Calculations on CsCl-type LuCd with WC yield an electronic density of states near the Fermi level (within about 0.2 eV) of 0.798 states/eV per atom and an average v$_F$ of 4.694 10⁵ m/s.
With r2SCAN meta-GGA, we obtain for W substituting for Ge in Ga2GeO5 in Pnnm (1 in 4) a lattice parameter a of 8.134 Å, a cell length b of 8.431 Å, a length of lattice vector c of 5.886 Å, an average nearest-neighbor distance at the 4-coordinate dopant site of 1.915 Å and a per-atom volume change ΔV/V$_0$ of 2.660 %.
Calculations on a neutral Se-on-Sb antisite (site 1 of 2) in Sc5Sb4Se in Immm (30-atom cell, from the pure elements) with OFR2 (remark: doubtful: it includes the strain energy of another functional's geometry) yield a defect formation enthalpy ΔH$_f$ of -1.1 eV.
Calculations on arsenic on the tellurium site (next to 3 Hg and 1 Zn) in ordered Hg$_{0.75}$Zn$_{0.25}$Te in Amm2 (doped with 25% arsenic) with r2SCAN meta-GGA yield a lattice parameter a of 4.414 Å, a cell length b of 9.011 Å, a length of lattice vector c of 12.62 Å, an average nearest-neighbor distance at the 4-coordinate dopant site of 2.555 Å and a per-atom volume change ΔV/V$_0$ of -6.827 %.
With DFT (PBEsol), we obtain for NbPtCu in P-6m2 an electronic density of states near the Fermi level (within about 0.2 eV) of 0.656 states/eV per atom, an average v$_F$ of 5.116 10⁵ m/s, a polycrystalline shear modulus in the Voigt-Reuss-Hill approximation of 85.52 GPa, an E$_{Hill}$ of 228.4 GPa, a C11 of 386.9 GPa and a C12 of 214.1 GPa.
Calculations on bismuth on the calcium site in CaPdF$_4$ in I4/mcm (1/4 substitution) with r2SCAN+rVV10 yield a total magnetic moment per cell of 1 Bohr magnetons and a max. atomic spin moment m$_s$ of 0.294 Bohr magnetons.
With HSE06 hybrid DFT, we obtain for a neutral missing arsenic atom (next to 2 Cd and 6 Zn) in CsCdZn$_3$As$_3$ in Pmm2 (32-atom supercell, referenced to the pure elements) (remark: doubtful: it includes the strain energy of another functional's geometry) a defect formation enthalpy ΔH$_f$ of 1.6 eV.
With DFT (PBEsol), we obtain for Fe$_5$Co$_2$Ni in I4/mmm a lattice parameter a of 5.613 Å and a length of lattice vector c of 5.605 Å.
With AM05, we obtain for a (001) slab of Au$_6$Ag$_5$In in Immm (slab thickness = 6.1 Å) an electronic density of states near the Fermi level (within about 0.2 eV) of 0.336 states/eV per atom.
Calculations on HfPt$_2$S$_2$Se$_4$ in C2/m with SevenNet-l3i5+D3(BJ) (machine-learned potential) yield a volume of 21 Å³ per atom.
Calculations on a (110)-oriented slab of Ca$_5$PdAu$_4$ (thickness ≈ 8 Å, Cu substituted for the outermost Au) with HSE06 hybrid DFT yield a calculated electronic band gap of 0.0 eV.
Calculations on a (11-20) slab of SrMgAg$_2$Zn$_2$ in P-3m1 (slab thickness = 9.0 Å) with MVS (remark: doubtful) yield an electronic density of states near the Fermi level (within about 0.2 eV) of 0.474 states/eV per atom.
Calculations on a (110) slab of MgRuRhSi in F-43m (slab thickness = 6.3 Å) with HSE06 hybrid DFT yield a calculated electronic band gap of 0.0 eV.
With HSE06 hybrid DFT, we obtain for a (001) slab of γ-MnO$_2$ in C2/m (slab thickness = 6.0 Å) (remark: not the ground state) a max. atomic spin moment m$_s$ of 2.745 Bohr magnetons.
Calculations on ScInGaN$_3$ in Cc with r2SCAN meta-GGA yield a lattice parameter a of 10.29 Å, a cell length b of 5.926 Å and a length of lattice vector c of 5.372 Å.
Calculations on Heusler TiFe2Sn in Fm-3m with HSE06 hybrid DFT yield a calculated electronic band gap of 1.7 eV.
Calculations on a neutral Si vacancy (next to 3 C) in Si4C3Ge in Pmc21 (32-atom cell) with r2SCAN meta-GGA yield a mean outward relaxation of the nearest neighbours around the defect of 0.032 Å and a maximum host-atom displacement of 1.943 Å.
Calculations on a (100) slab of CoNiCu in P4/nmm (slab thickness = 4.9 Å) with HSE06 hybrid DFT yield an electronic density of states near the Fermi level (within about 0.2 eV) of 0.313 states/eV per atom, a spin polarization near E$_F$ of -16.71 % and a max. atomic spin moment m$_s$ of 2.149 Bohr magnetons.
With r2SCAN+D3(BJ), we obtain for Sc_Sr^× in RuScSr2O6 in C2/m (30-atom supercell) (remark: not the ground state) a total magnetic moment per cell of 8 Bohr magnetons and a max. atomic spin moment m$_s$ of 1.585 Bohr magnetons.
Calculations on TaNb3N4O4 in Cm with r2SCAN meta-GGA yield an average bond length from Ta to its 6 closest atoms of 2.071 Å and an average bond length from Nb to its 6 closest atoms of 2.058 Å.
With r2SCAN meta-GGA, we obtain for B11 TiAg an electronic density of states near the Fermi level (within about 0.4 eV) of 0.518 states/eV per atom.
With rVV10, we obtain for a neutral P-on-Hg antisite in HgP2 in P-3m1 (27-atom cell) a mean outward relaxation of the nearest neighbours around the defect of 0.003 Å and a maximum host-atom displacement of 0.571 Å.
With r2SCAN meta-GGA, we obtain for Ba$_2$As in I4/mmm an electronic density of states near the Fermi level (within about 0.2 eV) of 0.541 states/eV per atom.
Calculations on a neutral manganese-on-platinum antisite defect (site 4 of 5) in HfMn$_3$Pt$_{12}$ in P4/mmm (32-atom supercell, referenced to the pure elements) with PET-OMat-S (machine-learned potential) yield a defect formation enthalpy ΔH$_f$ of 0.4 eV.